Calculated properties

formula, symmetry, system, functional, remark, result
Ag1 La1 Zn1, P-6m2, -1% axial strain in the [11-20] direction, DFT-PBE, -, D(E) averaged from about 0.2 eV below to about 0.2 eV above E_F 0.783 states/eV per atom; E_strained − E_unstrained 0.473 meV/atom; σ_uniaxial (tensile > 0) -0.582 GPa
Ni1 Zr2, I4/mcm, -, DFT-PBEsol, without LO-TO splitting, ω_max(Γ) 225 1/cm
Al1 Cs2 H6 In1, Fm-3m, -, DFT-PBEsol, doubtful: the gap is so narrow that the bands may be inverted, electron effective mass m* 0.51 m_0
Ge1 N8 Si5, Pm, -, HSE06@PBE, -, calculated bandgap energy 5.42 eV
Al1 Co2 Ti1, P4/mmm, -0.8% axial strain in the [001] direction, DFT (LDA), -, lowest optical phonon frequency at Γ (imaginary shown as negative) 202.1 1/cm
hexagonal La2O3, P-3m1, "-3% biaxial strain in the (0001) plane, other dimensions held", DFT-PBEsol, -, average nearest-neighbor distance ⟨d_NN⟩ 2.360 Å; shortest O–neighbor distance in the first coordination shell 2.292 Å; maximum distance from O to its first-shell neighbors 2.633 Å
S1 Se2 Te1 Ti2, P3m1, -, DFT (LDA), -, volume per atom 20.9 Å3/atom
Cu1 Mg1 Mn4 O8, F-43m, -, MS2, -, max. atomic spin moment m_s 1.996 μ_B
K4NaAgCl6, Cmmm, +2.25% shear strain between [010] and [001], revPBE+D3(BJ), doubtful, m_h* (harmonic average over directions) 1.942 m_0
Mg3ZnF8, Pmmm, -, DFT-PBEsol, -, electron effective mass m* 0.55 m_0
Al2 As7 Ga6 N1, P3m1, -, MACE-MPA-0 (machine-learned potential), -, volume per atom 22.1 Å3/atom
Cu4 Ga3 In1 O8, C2/m, -, DFT (LDA), -, lowest optical phonon frequency at Γ (imaginary shown as negative) 48.42 1/cm
Pb2SnS2Te, Immm, -3% biaxial strain in the (001) plane, DFT-PBE, -, volume per atom 27.8 Å3/atom
As1 Nb1 P1 Ta1, Imm2, +3% axial strain in the [100] direction, DFT-PBEsol, -, volume per atom 16.5 Å3/atom
3R-MoSSe, R3m, +1% axial strain in the [11-20] direction, vdW-DF2, -, E_strained − E_unstrained 1.080 meV/atom; σ_uniaxial (tensile > 0) 1.317 GPa
Re1 S1 Se1, -, nanosheet, WC, -, D(E) averaged from about 0.2 eV below to about 0.2 eV above E_F 0.670 states/eV per atom; average in-plane Young's modulus Y_2D 97.27 N/m
La3Al, Pm-3m, on the lattice of La3In, r2SCAN+D3(BJ), -, D(E) averaged from about 0.2 eV below to about 0.2 eV above E_F 1.347 states/eV per atom; average band velocity magnitude at E_F 3.080 10⁵ m/s
Al6 Ga1 N7, R3m, biaxially strained by -1.5% in the (0001) plane, r2SCAN+D3(BJ), -, calculated direct band gap 3.898 eV
NiAl7, I4/mmm, +3.6% biaxial strain in the (001) plane, MEAM (force field), without LO-TO splitting, ω_max(Γ) 374 1/cm
Al1 Ga1 O6 Sc2, P-6m2, -0.75% axial strain in the [1-100] direction, DFT-r2SCAN, -, volume per atom 10.6 Å3/atom
Ge1 In1 Sc1 Te4, -, nanosheet, PBE+D2, -, D(E) averaged from about 0.2 eV below to about 0.2 eV above E_F 0.438 states/eV per atom
Mg2Zn2STe3, Pm, +1.6% biaxial strain in the (001) plane, DFT-PBEsol, -, electron effective mass m* 0.12 m_0
Cd5 S3 Se2, R3m, -, BLYP, -, calculated direct band gap 0.847 eV
B1 N2 Sc1, R3m, at the lattice parameters of GaBN2, DFT-PBEsol, -, lowest optical phonon frequency at Γ (imaginary shown as negative) 141.3 1/cm; one-third of the trace of the high-frequency dielectric tensor 7.949; directionally averaged long-wavelength refractive index 2.819; n_e − n_o -0.029